[r²SCAN+rVV10] amorphous SiO2 with 4.1 OH per nm², reaction O-H* + Zr(NMe2)4 → O-Zr(NMe2)3* + HNMe2 (first ligand exchange), 1.45 nm² cell (remark: one patch of a glass that a learned potential made): ZPE correction to the pre-reaction adsorption energy = 0.01 eV
[rev-vdW-DF2//r²SCAN+rVV10] adsorbate-free Si(001)-(2×1) strained biaxially by +3.0% in the surface plane, reaction Ge (adatom) + Si (top layer) → Ge (top layer) + Si (adatom) (an adatom's exchange into the top layer), 2.51 nm² surface cell (remark: not checked against measurements; a bare dimer is flat rather than buckled in some state; its electronic state is in doubt; on this stretched face a flat dimer may be lower): E_a,fwd, largest local-minimum-to-saddle rise = 1.47 eV
[rev-vdW-DF2] the reaction AlH3(N(CH3)3)* → AlH3* + N(CH3)3* on Ir(111) precovered with 3.1 acac per nm², 1.61 nm² cell, acac: acetylacetonate (remark: this method missed its lab check on clean surfaces' barriers; the layer has a lower arrangement that the search missed; the barrier may be far too high, as the path may not begin at the reactant's lowest pose; the layer rearranges into a higher form than its reference, and a lower one may exist; the search may have missed a lower arrangement of the layer; any barrier to entering the layer is left out; only an estimate, as no saddle converged): apparent activation energy relative to the gas-phase reactant = -1.95 eV
[PBE0-D3(BJ)/SMD//B3LYP-D4] aqueous reaction NH2OH + H16OSi10 (SMILES O[SiH]1[SiH]2[SiH2][SiH]3[SiH2][SiH]([SiH2]2)[SiH2][SiH]1[SiH2]3) → H19NO2Si10 (SMILES NO[SiH](O)[SiH]1[SiH2][SiH]2[SiH2][SiH2][SiH2][SiH]([SiH2]2)[SiH2]1), undissociated solutes at 1 mol L⁻¹ in pure water, no explicit solvent molecules (remark: checked against only a few measurements): Gibbs free energy change for the reaction at 25 °C = -30.7 kJ mol⁻¹
[DFT (r2SCAN)] amorphous multicomponent oxide with In, Ga and Zn cations in a mole ratio of 10:1:1, In atom (bonded to 5 O; 3.12 Å from the defect) at interstitial H (charge -1; as H on metal; nearest metals Zn at 1.9 Å, Ga at 2.0 Å, In at 2.1 Å, In at 3.1 Å and In at 3.1 Å) (remark: not checked against measurements; a learned potential made the glass; usually not the lowest form at this charge; without the cell's charged background, about 0.2 eV higher per unit of positive charge; with the core hole its sign may differ): initial-state contribution to the In 1s binding energy shift from the average over In atoms in the defect-free film = -0.10 eV, In 1s binding energy shift without final-state effects, relative to the same atom in the absence of the defect = -0.07 eV
[DFT (r2SCAN)] amorphous multicomponent oxide with In, Ga and Zn cations in a mole ratio of 1:4:1, Ga atom (bonded to 4 O; 3.96 Å from the defect) at interstitial H (charge -1; as a hydroxyl; nearest metals Ga at 2.3 Å, Ga at 2.5 Å, Ga at 2.5 Å, Ga at 2.9 Å and In at 3.3 Å) (remark: such values missed their lab check; a learned potential made the glass; metals trap two of the electrons, and in HSE06 such forms are almost never as stable as charge +1; includes a lasting rearrangement of the glass): ⁷¹Ga C_Q = -12.5 MHz, quadrupolar asymmetry = 0.72
[r²SCAN on HSE06 geometries] polar orthorhombic HfO2 (space group Pca21), nearest-neighbor La_Hf–Zr_Hf pair, charge 0, spin 1/2, about C1 symmetry, nucleus: Zr with 7 O at 1.98 to 2.31 Å, part of the defect, 3.69 Å from the atom with the most spin (remark: a lower, rearranged state exists; the electron may be partly the host's own; the isotropic part lacks core polarization; in a test radical the isotropic part was over 25% off the all-electron value): b(⁹¹Zr) (axial hf coupling, A∥ = a + 2b) = -0.07 MHz
[LDA on PBEsol geometries] Ru72Ta18N10 (amorphous), prepared by the melt-quenching technique (remark: a learned potential made the glass): DOS at the Fermi level = 0.84 states/(eV atom)
[rev-vdW-DF2] HCOOH* on Mo(321) with C5H5 preadsorbed at 2.4 nm⁻², surface cell area 1.67 nm² (remark: the layer has a lower arrangement that the search missed): minimum adsorbate–surface O–Mo distance = 2.19 Å, minimum adsorbate–surface C–Mo distance = 2.35 Å, r_max(O–C), adsorbate-internal bonds = 1.49 Å, d_C–H of the adsorbed species = 1.12 Å, d_O–H of the adsorbed species = 1.00 Å
[HSE06 ΔSCF on r²SCAN+rVV10 geometries] hydroxylated β-Ga2O3(010) (5.8 terminal OH/nm², 5.8 bridging OH/nm²), C atom (in C4H10GaO3; bonded to 3 H and C) of the adsorbed product of the step O-GaEt2* + O3 → O-GaEt(CH2CH2-OOOH)* (earlier: GaEt3 binds at O-H and loses Et as C2H6), θ = 0.73 nm⁻² (remark: its lab check passed, but had no case like this; the product may have lower forms): C 1s BE (vs. E_vac of the adsorbate-free surface, one-point calibration to experiment) = 289.62 eV
[transition-state theory on RPBE//r²SCAN+rVV10] clean (10-10) surface of AlN, reaction GaCl3(g) → GaCl2* + Cl* (dissociative adsorption; GaCl2 goes to the N atom and Cl to the Al atom) at two top atoms that face each other across a trough (bare Al and bare N), 1.23 nm² surface cell (remark: r2SCAN+rVV10 missed its lab check on barriers; other bonds change too): log₁₀ of the first-order rate constant for reaction from the adsorbed state, in s⁻¹, at 1100 °C = 12.3, log₁₀ of the first-order rate constant for reaction from the adsorbed state, in s⁻¹, at 1350 °C = 12.4, log₁₀ of the first-order rate constant for reaction from the adsorbed state, in s⁻¹, at 1600 °C = 12.5
[RPBE//r²SCAN+rVV10] HCl-adsorbed a-InGaZnO4 (7.7 HCl/nm², initially bare surface), 1.16 nm² surface cell (remark: a rebuilt layer, which a real surface needn't reach; one patch of a glass that a learned potential made): shift of the vacuum level from the unmodified surface, relative to the potential deep in the slab = 0.48 eV
[hybrid DFT (HSE06)] sapphire (Al2O3), nearest-neighbor Zr_Al–Zr_Al pair, charge +1, spin 1/2, about D3 symmetry, nucleus: O with 2 Al at 1.86 Å and 2 Zr at 2.16 Å, 2.16 Å from the atom with the most spin, mean of 3 alike: integrated p spin density inside the atomic PAW sphere = 0.015 electrons
[DFT (r2SCAN)] ZrB2 (space group P6/mmm), vacancy-assisted Ca migration, replacing zirconium, with a zirconium-site vacancy as its partner (remark: this method missed its lab check; may not be converged with the cell's size): Q at fixed vacancy concentration = 6.00 eV
[PBEsol on r²SCAN geometries] initially bare Al(110), then modified (added O: 26.7 per nm²), recoil ejection of O from the surface, kick along the outward normal to the O atom, which has 2 O-Al bonds to the surface and is outermost, 0.90 nm² cell at 0 K (remark: the same calculation in r2SCAN missed its lab check on differences between elements' cohesive energies): energy cost of removing a neutral oxygen atom with all atomic positions fixed = 9.15 eV
[LAK on r²SCAN geometries] cubic BN (F-43m) with Sn at 6.25% of the B positions and a dopant density of 5.3 × 10²¹ /cm³, regularly spaced neutral dopants, constrained to the pristine r2SCAN cell, no SO coupling (remark: the same calculation in HSE06 missed its lab check): theoretical electron-induced band gap change in the pristine host (jellium model, equal carrier density) = -0.099 eV, optical effective mass for the same electron doping modelled by a uniform neutralising background instead of dopants = 0.482 m_0, unscreened ħω_p (undoped host, same electron count, jellium background) = 3.90 eV
[RPBE + defect scattering theory] ScAl (space group Pm-3m), nearest-neighbor O_i–V_Al pair (remark: not checked against measurements): specific residual resistivity (dilute limit) = 19.4 μΩ cm per at.%
[r²SCAN with half a core hole] amorphous Ga-Zn oxide (Ga:Zn = 2:1), O atom (neighbours Zn at 1.87 Å (which has 4 O), Ga at 1.88 Å (5 O), Zn at 1.95 Å (4 O)), defect-free, quenched sample 8, 1 eV broadening, energy scale calibrated to ZnO's measured peak (remark: not checked against measurements; a learned potential made the glass): O K-edge σ_abs at peak 1 of 3 = 1.29 Mb, peak absorption cross section at the oxygen K edge (2nd peak out of 3) = 0.74 Mb, O K-edge XANES peak cross-section (peak 3 of 3) = 0.51 Mb
[binary-encounter-Bethe (BEB) theory on Hartree-Fock orbitals with an ωB97M-V threshold] gaseous CoI, name: cobalt monoiodide (remark: not checked against measurements): 10 eV total electron ionisation (EI) cross-section = 0.560 Å², 12 eV total electron ionisation (EI) cross-section = 1.74 Å²
[DFT (r2SCAN)] amorphous In-Zn oxide (In:Zn = 1:3), O atom (bonded to 1 In and 3 Zn; 3.06 Å from the defect) at an O vacancy holding one H (charge -1; as H on metal; the missing O was bonded to 1 In and 3 Zn; nearest metals Zn at 1.5 Å, Zn at 1.9 Å, In at 2.2 Å, Zn at 2.7 Å and Zn at 2.9 Å) (remark: not checked against measurements; a learned potential made the glass; it may ionize in a larger cell; metals trap two of the electrons, and in HSE06 such forms are almost never as stable as charge +1; without the cell's charged background, about 0.2 eV higher per unit of positive charge; with the core hole its sign may differ): initial-state contribution to the O 1s binding energy shift from the average over O atoms in the defect-free film = -0.16 eV, O 1s binding energy shift without final-state effects, relative to the same atom in the absence of the defect = -0.12 eV
[DD-RSH-CAM] MgZnSe2 (space group P-4m2), Si_Se, alloy with an ordered atomic arrangement (remark: this charge state isn't settled): d_NN(Si–Zn) at q = -1 = 2.36 Å, Si dopant offset from the lattice site at q = -1 = 0.13 Å, d_NN(Si–Zn) at q = -2 = 2.32 Å, Si dopant offset from the lattice site at q = -2 = 0.09 Å
[r²SCAN+rVV10] bare (0001) β-Si3N4, surface Si atom (bonded to 3 N, and to O of the adsorbate; 0.2 Å below the adsorbate-free surface's top heavy atom; one of 2 alike) beside reacted hexafluoroacetylacetone (enol) (split into C5HF6O2 (on N and Si) and H (on N)), θ = 0.67 nm⁻² (remark: the surface is metastable, as it has a lower form; other products may be lower): minimum bond distance r_min(Si–N) = 1.69 Å, length of the longest silicon–nitrogen bond = 1.79 Å, surface–adsorbate Si–O bond length = 1.63 Å
[rev-vdW-DF2] bilayer of α-In2Se3-type Ga2Te3 (fourfold side down) on α-In2Se3-type Ga2Te3 (fourfold side up) in AcBbA CbBaC stacking, sites labeled bottom to top, uppercase for anions and lowercase for cations (remark: not checked against measurements; rough, as the gap is nearly or fully closed; a layer's own planes slip at some shifts, so it may keep its form only by symmetry): rigid-layer shear mode frequency = 12.6 cm⁻¹, out-of-plane rigid-layer mode frequency = 18.4 cm⁻¹
[DFT (PBEsol)] Ni (space group Fm-3m), freestanding 0.8 nm (111) film, number of atomic layers: 4, T: 300 K, transport axis: [10-1] (remark: not checked against measurements): ballistic conductance per unit width at E − E_F = -0.2 eV = 16.9 G₀/nm, ballistic conductance per unit width at E − E_F = -0.1 eV = 17.0 G₀/nm, ballistic conductance per unit width at E − E_F = +0.1 eV = 17.0 G₀/nm, ballistic conductance per unit width at E − E_F = +0.2 eV = 16.7 G₀/nm